{"formula": "SiH2 adsorbed on hydroxylated m-ZrO2(-111), 4.5 bridging OH nm⁻²", "case": "coverage 0.75 per nm², intact", "xc": "r2SCAN+rVV10", "remark": "a bond of the surface opens", "shortest bond length between an Si atom of the adsorbate and an Zr atom of the surface [Å]": 2.80, "shortest bond length between an Si atom of the adsorbate and an O atom of the surface [Å]": 1.79, "largest adsorption-induced change in Si-H bond length [Å]": -0.021}